DFT results

Calculations on Ga_Si near the SiO2/GaN polar-face interfaces (SiO2/GaN interface #1 (Ga-polar, (0001)), 2.0 Å on the amorphous SiO2 side, bonded to 4 O) with r2SCAN (remark: one site in one model; shallow levels aren't counted) yield a q(EF = E_VBM), GaN of 0.00 e and a stable charge state at the CBM of GaN of -1 e.